{"formula": "Li4IrO5", "sg": "I4/m", "xc": "MACE-MPA-0 (machine-learned potential)", "enthalpy of formation [eV per atom]": -1.60}
{"formula": "Co₅Pt₃Ni₆", "sg": "P3m1", "case": "Al-for-Ni substitution (Al_Ni) (site 5 of 6), 16.7% Al substitution", "xc": "optB86b-vdW", "density of states within about 0.4 eV of the Fermi energy [states/eV per atom]": 1.297, "degree of spin polarisation around E_F [%]": -60.25, "net μ_spin per cell [μB]": 11.63, "largest local spin magnetic moment μ_spin [μB]": 1.796}
{"formula": "ordered InTe₀.₅S₀.₅", "sg": "R3m", "case": "nanosheet, N = 2 layers", "xc": "rVV10", "remark": "doubtful", "ionisation energy [eV]": 5.92}
{"formula": "Al₂GeS(110) slab", "sg": "I4̄2d", "case": "slab thickness = 7.9 Å", "xc": "LDA", "calculated minimum direct band gap [eV]": 0.863}
{"formula": "Zr₂CuSi₄(001) slab", "sg": "Cmcm", "case": "slab thickness = 5.5 Å", "xc": "LDA", "density of states within about 0.2 eV of the Fermi energy [states/eV per atom]": 0.549}
{"formula": "Nb₂TaMo₅W", "sg": "Cm", "xc": "HSE06", "remark": "doubtful: it includes the strain energy of another functional's geometry", "mixing enthalpy with respect to C2/m Nb₂TaW₆ and C2/m Nb₂TaMo₆ [meV atom⁻¹]": -6.161}
{"formula": "wurtz-stannite Ag₂CdGeS₄", "xc": "PBEsol", "enthalpy of formation [eV per atom]": -0.35}
{"formula": "HSbS2", "sg": "P-1", "case": "neutral Sb vacancy, 32-atom cell", "xc": "PBEsol+D3(BJ)", "net μ_spin per cell [μB]": 0.965, "largest local spin magnetic moment μ_spin [μB]": 0.118}